a-In$_2$O$_3$, In atom (bonded to 5 O; to 6 O without the defect; 2.78 Å from the defect) at interstitial H (charge -1; as H on metal; nearest metals In at 1.9 Å, In at 2.0 Å, In at 2.8 Å, In at 3.0 Å and In at 3.3 Å) by HSE06 on r2SCAN geometries (remark: such values missed their lab check, which had only other elements; a learned potential made the glass; usually not the lowest form at this charge) => quadrupole coupling C_Q of ¹¹⁵In 353 MHz
cubic Y$_2$O$_3$ (space group Ia-3), copper-for-yttrium substitution (CuY), charge 0, spin 1, on the Y site with 6 O at a mean 2.28 Å, about S6 symmetry, nucleus: O with 1 Cu at 2.13 Å and 3 Y at 2.28 to 2.32 Å, 2.13 Å from the atom with the most spin, mean of 6 alike by HSE06 hybrid DFT => net p spin on the atom (in its PAW sphere) 0.140 electrons
gaseous FNO2, name: nitryl fluoride by G0W0@ωB97X-D3(BJ)//ωB97X-D3(BJ) (remark: not checked against measurements) => binding energy of occupied level 7 (counted from the highest, with levels of like energy grouped) 20.8 eV, binding energy of occupied level 8 (counted from the highest, with levels of like energy grouped) 20.9 eV, binding energy of occupied level 9 (counted from the highest, with levels of like energy grouped) 23.5 eV, binding energy of occupied level 10 (counted from the highest, with levels of like energy grouped) 35.5 eV, binding energy of occupied level 11 (counted from the highest, with levels of like energy grouped) 37.8 eV
Si$_{0.5}$Ge$_{0.5}$(100)-(2×1):Cl (one Cl per dimer atom), etch step (*Ge)2(*GeCl)SiCl + Cl2(g) → (*Ge)(*GeCl)SiCl2 + *GeCl (Cl2 breaking the Si-Ge back bond), at the Si that starts bonded to Cl at 2.04, Ge at 2.38, Ge at 2.39 and Ge at 2.46 Å, whose 2.39 Å bond breaks, 1.22 nm² cell by HSE06-D3(BJ)//r2SCAN+rVV10 (remark: its k-points omit Γ, so the gap may be too wide; one random arrangement of the alloy) => calculated gap of the thin slab with its surface states (before the step) 1.89 eV, highest occupied level of the slab (before the step, relative to vacuum) -6.60 eV, lowest unoccupied level of the slab (before the step, relative to vacuum) -4.70 eV, calculated gap of the thin slab with its surface states (after the step, with any gaseous product gone) 1.97 eV, highest occupied level of the slab (after the step, with any gaseous product gone, relative to vacuum) -6.62 eV, lowest unoccupied level of the slab (after the step, with any gaseous product gone, relative to vacuum) -4.65 eV
Si vacancy containing 4 H atoms close to the interface between Si$_2$N$_2$O and the underlying Si(001), 3.5 Å into the Si from interface 1 by r2SCAN meta-GGA (remark: one site in one model; a nearby site is lower; a lower state of another sort isn't counted; a broken-symmetry spin state; not checked against measurements) => binding energy (positive if bound) relative to 4 separate atoms of interstitial H 8.4 Å into the Si (Fermi level at the CBM of Si) 9.22 eV
CaF2 (space group Fm-3m), Re on Ca's site by HSE06 hybrid DFT => zero phonon line (electron capture at charge +2) 4.75 eV, relaxation energy (electron capture at charge +2) 1.45 eV, mean phonon energy (electron capture at charge +2) 61 meV, lower bound on the Huang Rhys factor (electron capture at charge +2) 24.0, classical barrier to nonradiative capture (electron capture at charge +2) 1.87 eV, emission peak if radiative (electron capture at charge +2) 3.30 eV
Ta2Si (space group I4/mcm), free-standing 0.45 nm diameter [100] nanowire, 6 atoms per repeat, as Ta4Si2, 300 K, current along the wire by PBEsol + non-self-consistent spin-orbit coupling on rescaled r2SCAN geometries (remark: not checked against measurements) => ballistic conductance (Fermi level shifted by -0.2 eV) 2.00 G₀, ballistic conductance (Fermi level shifted by -0.1 eV) 2.00 G₀, ballistic conductance (Fermi level shifted by +0.1 eV) 1.89 G₀, ballistic conductance (Fermi level shifted by +0.2 eV) 2.25 G₀
amorphous In-Ga-O with In:Ga = 1:1, O atom (bonded to 1 In and 2 Ga at 1.85 to 2.14 Å), defect-free, quenched sample 5 by r2SCAN meta-GGA (remark: such values missed their lab check; a learned potential made the glass) => quadrupole coupling C_Q of ¹⁷O -5.60 MHz, field-gradient asymmetry η 0.85